DFT-LDA gives S substituting for As (site 1 of 5) in In2Al5P2As5 [R3m] (1 in 20) (remark: doubtful: it includes the strain energy of another functional's geometry) a substitution energy of -0.07 eV.
r2SCAN+rVV10 predicts that a chromium dopant on a vanadium site (Cr_V) in monoclinic VP2O7 [No. 4] (substitution level 1/4) (remark: doubtful: it includes the strain energy of another functional's geometry) has a substitution energy of 1.48 eV.